Calculated properties

formula  case  theory  remark  segregation energy from the fifth atomic layer to the top atomic layer (negative if favourable) [eV]  segregation energy from the fifth to the second atomic layer (negative if favorable) [eV]  fifth-to-third atomic layer segregation energy ΔE_seg (negative when energetically favored) [eV]  E_seg, L5 → L4 (negative if favorable) [eV]
diamond(110):H  neutral Sn atom on C's site, 1.07 nm² cell  r²SCAN+rVV10  this method missed its lab check; includes a rearrangement of the surface  -7.67  -2.98  -0.68  -0.14